{"formula": "boron nitride", "sg": "No. 216", "case": "(Mg_B + Mg_B) complex, charge 0, spin 1, about C2v symmetry, nucleus: N with 3 B at 1.50 to 1.51 Å and 1 Mg at 1.81 Å, 3.05 Å from the atom with the most spin, mean of 4 alike", "xc": "HSE06", "remark": "probably depends on the cell's size", "net p spin on the atom (in its PAW sphere) [electrons]": 0.063}
{"formula": "magnesia", "sg": "No. 225", "case": "(Ga_Mg + V_O) complex, charge 0, spin 1/2, about C4v symmetry, nucleus: O with 5 Mg at 2.09 to 2.10 Å and 1 Ga at 2.34 Å, 2.34 Å from the atom with the most spin", "xc": "HSE06", "net p spin on the atom (in its PAW sphere) [electrons]": 0.030}
{"formula": "m-hafnium dioxide", "case": "(Sr_Hf + V_O) complex, charge -1, spin 1/2, on the O site with 3 Hf at a mean 2.08 Å, about C1 symmetry, nucleus: O with 4 Hf at 2.15 to 2.29 Å, 2.15 Å from the atom with the most spin", "xc": "HSE06", "net p spin on the atom (in its PAW sphere) [electrons]": 0.010}
{"formula": "β-silicon nitride", "case": "Ir_i defect, charge +2, spin 1/2, about Ci symmetry, nucleus: N with 3 Si at 1.75 to 1.76 Å and 1 Ir at 2.53 Å, 2.53 Å from the atom with the most spin, mean of 2 alike", "xc": "HSE06", "net p spin on the atom (in its PAW sphere) [electrons]": 0.080}
{"formula": "wurtzite aluminum nitride", "case": "(Ga_Al + Zn_Al) complex, charge 0, spin 1/2, about Cs symmetry, nucleus: N with 2 Al at 1.85 Å, 1 Ga at 1.95 Å and 1 Zn at 1.96 Å, 3.23 Å from the atom with the most spin", "xc": "HSE06", "net p spin on the atom (in its PAW sphere) [electrons]": 0.053}
{"formula": "low quartz (silicon dioxide)", "case": "(Sn_Si + Na_i) complex, charge 0, spin 1/2, about C1 symmetry, nucleus: O with 1 Si at 1.59 Å, 1 Sn at 2.03 Å and 1 Na at 2.34 Å, 2.03 Å from the atom with the most spin", "xc": "HSE06", "net p spin on the atom (in its PAW sphere) [electrons]": 0.015}
{"formula": "monoclinic zirconium oxide", "sg": "No. 14", "case": "(Sc_Zr + Ti_Zr) complex, charge 0, spin 1/2, about C1 symmetry, nucleus: O with 3 Zr at 2.06 to 2.23 Å, 2.59 Å from the atom with the most spin", "xc": "HSE06", "remark": "a lower, rearranged state exists", "net p spin on the atom (in its PAW sphere) [electrons]": 0.081}
{"formula": "zincblende gallium(III) phosphide", "sg": "No. 216", "case": "(N_P + S_P) complex, charge 0, spin 1/2, about Cs symmetry, nucleus: N with 4 Ga at 2.03 to 2.05 Å, part of the defect, 2.05 Å from the atom with the most spin", "xc": "HSE06", "remark": "this charge is never the stable one", "net p spin on the atom (in its PAW sphere) [electrons]": 0.022}